Simulation summary

* orthorhombic strontium palladium germanide Sr2Pd3Ge5 (Ibam, #72): DFT (r2SCAN) PDOS(EF) of strontium 4d orbitals per eV per atom of Sr 0.28, PDOS(EF) of palladium 4d orbitals per eV per atom of Pd 0.21, PDOS(EF) of germanium 4s orbitals per eV per atom of Ge 0.055, PDOS(EF) of germanium 4p orbitals per eV per atom of Ge 0.35
* hexagonal magnesium platinum germanide Mg2PtGe (P63/mmc, #194): DFT (r2SCAN) PDOS(EF) of platinum 5d orbitals per eV per atom of Pt 0.11, PDOS(EF) of germanium 4s orbitals per eV per atom of Ge 0.023, PDOS(EF) of germanium 4p orbitals per eV per atom of Ge 0.32
* Tb3NiGe2 (Pnma): DFT (r2SCAN) PDOS(EF) of terbium 5d orbitals per eV per atom of Tb 0.48, PDOS(EF) of nickel 3d orbitals per eV per atom of Ni 0.28, PDOS(EF) of germanium 4s orbitals per eV per atom of Ge 0.006, PDOS(EF) of germanium 4p orbitals per eV per atom of Ge 0.19
* rhombohedral Hg5Te4S (R3m, #160): r²SCAN+rVV10 PDOS(EF) of mercury 5d orbitals per eV per atom of Hg 0.004, PDOS(EF) of tellurium 5s orbitals per eV per atom of Te 0.00, PDOS(EF) of tellurium 5p orbitals per eV per atom of Te 0.050, PDOS(EF) of sulfur 3p orbitals per eV per atom of S 0.006
* BaSr2Ge4 (Immm): DFT (r2SCAN) PDOS(EF) of barium 5d orbitals per eV per atom of Ba 0.24, PDOS(EF) of strontium 4d orbitals per eV per atom of Sr 0.46, PDOS(EF) of germanium 4s orbitals per eV per atom of Ge 0.055, PDOS(EF) of germanium 4p orbitals per eV per atom of Ge 0.34
* monoclinic Zr2NiCu intermetallic (Pm, #6): DFT (r2SCAN) PDOS(EF) of zirconium 4d orbitals per eV per atom of Zr 1.09, PDOS(EF) of nickel 3d orbitals per eV per atom of Ni 0.46, PDOS(EF) of copper 3d orbitals per eV per atom of Cu 0.15
* orthorhombic magnesium cobalt ruthenium antimonide Mg2CoRuSb2 (Ibam, #72): DFT (r2SCAN) PDOS(EF) of cobalt 3d orbitals per eV per atom of Co 0.71, PDOS(EF) of ruthenium 4d orbitals per eV per atom of Ru 0.85, PDOS(EF) of antimony 5s orbitals per eV per atom of Sb 0.027, PDOS(EF) of antimony 5p orbitals per eV per atom of Sb 0.47
* monoclinic Co3Te2Se2 (C2/m, #12): DFT (r2SCAN) PDOS(EF) of cobalt 3d orbitals per eV per atom of Co 0.44, PDOS(EF) of tellurium 5s orbitals per eV per atom of Te 0.011, PDOS(EF) of tellurium 5p orbitals per eV per atom of Te 0.22, PDOS(EF) of selenium 4p orbitals per eV per atom of Se 0.21
* monoclinic Ca2Ni2Ir intermetallic (C2/c, #15): DFT (r2SCAN) PDOS(EF) of calcium 3d orbitals per eV per atom of Ca 0.17, PDOS(EF) of nickel 3d orbitals per eV per atom of Ni 0.68, PDOS(EF) of iridium 5d orbitals per eV per atom of Ir 0.79
* hexagonal MnIr3 intermetallic (P63/mmc, #194): DFT (r2SCAN) PDOS(EF) of manganese 3d orbitals per eV per atom of Mn 0.69, PDOS(EF) of iridium 5d orbitals per eV per atom of Ir 0.94
* orthorhombic BaPtGa2 intermetallic (Cmcm, #63): DFT (r2SCAN) PDOS(EF) of barium 5d orbitals per eV per atom of Ba 0.53, PDOS(EF) of platinum 5d orbitals per eV per atom of Pt 0.26, PDOS(EF) of gallium 4s orbitals per eV per atom of Ga 0.044, PDOS(EF) of gallium 4p orbitals per eV per atom of Ga 0.50
* rhombohedral La3MgPt8 intermetallic (R3m, #160): DFT (r2SCAN) PDOS(EF) of lanthanum 5d orbitals per eV per atom of La 0.34, PDOS(EF) of lanthanum 4f orbitals per eV per atom of La 0.060, PDOS(EF) of platinum 5d orbitals per eV per atom of Pt 0.30
* tetragonal LaYIn intermetallic (I4mm, #107): DFT (r2SCAN) PDOS(EF) of lanthanum 5d orbitals per eV per atom of La 0.58, PDOS(EF) of lanthanum 4f orbitals per eV per atom of La 0.062, PDOS(EF) of yttrium 4d orbitals per eV per atom of Y 0.56, PDOS(EF) of indium 5s orbitals per eV per atom of In 0.010, PDOS(EF) of indium 5p orbitals per eV per atom of In 0.35
* CeHf2N4 (Cmcm): DFT (r2SCAN) PDOS(EF) of cerium 5d orbitals per eV per atom of Ce 0.009, PDOS(EF) of cerium 4f orbitals per eV per atom of Ce 0.016, PDOS(EF) of hafnium 5d orbitals per eV per atom of Hf 0.010, PDOS(EF) of nitrogen 2p orbitals per eV per atom of N 0.011
* cubic MnNiPtIn intermetallic (F-43m, #216): DFT (r2SCAN) PDOS(EF) of manganese 3d orbitals per eV per atom of Mn 0.26, PDOS(EF) of nickel 3d orbitals per eV per atom of Ni 1.12, PDOS(EF) of platinum 5d orbitals per eV per atom of Pt 0.37, PDOS(EF) of indium 5s orbitals per eV per atom of In 0.066, PDOS(EF) of indium 5p orbitals per eV per atom of In 0.38
* hexagonal calcium nickel germanide Ca2Ni3Ge (P63/mmc, #194): DFT (r2SCAN) PDOS(EF) of calcium 3d orbitals per eV per atom of Ca 0.34, PDOS(EF) of nickel 3d orbitals per eV per atom of Ni 0.67, PDOS(EF) of germanium 4s orbitals per eV per atom of Ge 0.053, PDOS(EF) of germanium 4p orbitals per eV per atom of Ge 0.59